{"compound": "Pb6S2SeTe3", "space_group": "#12", "method": "r²SCAN0", "calculated band gap [eV]": 1.8}